Simulation summary

Q: What does transition-state theory on HSE06-D3(BJ)//r2SCAN+rVV10 with a ωB97M-V cluster correction give for the reaction O-Ti(OEt)3* + H → O-Ti(OEt)2* + EtOH (ligand's removal by a hydrogen atom; following O-H* + Ti(OEt)4 → O-Ti(OEt)3* + EtOH; the grafted Ti is bonded to one O of the surface) on α-cristobalite SiO2(101) with a single-silanol density of 4.9 nm⁻² (lateral cell size 1.63 nm²) (remark: not checked against measurements)?
A: The log10 of the barrier-crossing rate in s⁻¹ per vacant site from the gas phase at 100 °C and 1 Torr is -0.4, the log10 of the barrier-crossing rate in s⁻¹ per vacant site from the gas phase at 200 °C and 1 Torr is 0.7, the log10 of the barrier-crossing rate in s⁻¹ per vacant site from the gas phase at 300 °C and 1 Torr is 1.3 and the log10 of the barrier-crossing rate in s⁻¹ per vacant site from the gas phase at 400 °C and 1 Torr is 1.8.